Computed values

ordered Hf₀.₅Zr₀.₅O₂ in P1̄, triclinic, hydrogen at an interstitial site (Hᵢ), an ordered alloy by DD-RSH-CAM (remark: a lower state may be missing; this method missed its lab check) -> highest stable charge state 1 e, q_min (lowest stable charge state) -1 e
gaseous BH3(OH2), name: aquatrihydridoboron by PBE0-D3(BJ)//ωB97X-D3(BJ) (remark: not checked against measurements) -> IE_v 10.93 eV, AIE 9.29 eV
amorphous InGaZnO₄ quenched at 270 K/ps, In atom (bonded to 6 O at 2.08 to 2.45 Å), defect-free, quenched sample 5 by HSE06 on r²SCAN geometries (remark: such values missed their lab check, which had only other elements; a learned potential made the glass) -> ¹¹⁵In quadrupole coupling C_Q (eQV_zz/h) -281 MHz
Mg at the Mo/α-Al₂O₃ coincidence phase boundary, (110) plane of Mo against the Al-terminated (0001) plane of α-Al₂O₃, one solute atom per 0.77 nm², matched at 11:4 surface cells, rotated by 7.1°, Al2O3 strained by 2.4% and -3.9% by DFT-r2SCAN (remark: this method missed its lab check; an idealized interface, with no sites tried inside the Al2O3; the cell's two interfaces act on each other across the thin layer) -> Rice-Wang strengthening energy per solute atom (positive = strengthening, negative = embrittling), solute remaining on the Mo surface 0.11 eV, change in work of separation per unit area (solute on the Mo fracture surface) 0.02 J/m2
clean Ru(0001) surface, HfI4 adsorbed on a full inhibitor layer of 3-hexyne (bound by hexyne → C6H9* + ½ H2; 3.2 per nm²), less one molecule per cell,, 1.57 nm² cell by rev-vdW-DF2//r²SCAN+rVV10 (remark: not checked against measurements; it binds more strongly between the inhibitors) -> molecular adsorption energy (negative if bound) -0.47 eV
dissociative attachment process e + ScOF → O⁻ + ScF in the gas phase by CCSD(T)//ωB97X-D3(BJ) (remark: not checked against measurements) -> thermodynamic threshold energy at 0 K 5.27 eV
polar orthorhombic (Pca21) HfO2 with uncompensated vacancies on 1.56% of the O sites, stress-free, Hf32O63 cell by DFT-PBEsol (remark: not checked against measurements) -> lattice parameter a 5.227 Å, b lattice parameter 5.017 Å, c 5.033 Å
NH₂/NH-terminated β-Si₃N₄(101̄0) (4.5 NH₂/nm², 4.5 NH/nm²), etch step (*N)3Si(NH2) + HF(g) → (*N)2SiF(NH2) + *NH (HF breaking the Si-N back bond, with a neighbouring group of the surface as the proton's relay), 1.32 nm² cell by transition-state theory on HSE06-D3(BJ)//r²SCAN+rVV10 (remark: r2SCAN+rVV10 missed its lab check on barriers) -> decadic logarithm of the barrier-crossing frequency per vacant site in s⁻¹ from the gas at 1 Torr and 250 °C -9.1, decadic logarithm of the barrier-crossing frequency per vacant site in s⁻¹ from the gas at 1 Torr and 600 °C -4.3, log base 10 of the per-second reaction rate constant of the adsorbed species at 25 °C -22.2, log base 10 of the per-second reaction rate constant of the adsorbed species at 250 °C -7.2, log base 10 of the per-second reaction rate constant of the adsorbed species at 600 °C 0.8